Simulation summary

1. polar o-phase (Pca21) Hf0.5Zr0.5O2 (111) film with 8 layers of metal ions and vacuum on both sides, P ∥ c, alternating Hf/Zr planes, 4 H2O(ads) per face and 1 H⁺ moved (P+ face → P− face) per 45 Å²: PBEsol on r²SCAN+rVV10 geometries (remark: not checked against measurements; some molecules are loosely bound and turn easily; sensitive to the arrangement of H) vacuum level (VL) offset of the +P face with respect to the −P face 1.19 eV
2. a free-standing (011) film of 7 cation layers cut from polar orthorhombic (Pca21) HfO2, polar axis c, bare: PBEsol on r²SCAN+rVV10 geometries (remark: not checked against measurements; it may have no barrier to the lower form; only metastable) vacuum level (VL) offset of the +P face with respect to the −P face -1.88 eV
3. polar o-phase (Pca21) ZrO2 (101) film with 8 layers of metal ions and vacuum on both sides, in-plane lattice biaxially strained by -3%, c is the polar axis, negative face decorated with H⁺ and positive face with OH⁻, each at 1 per 35 Å²: HSE06 on r²SCAN+rVV10 geometries (remark: not checked against measurements; sensitive to the arrangement of H) vacuum level (VL) offset of the +P face with respect to the −P face -0.02 eV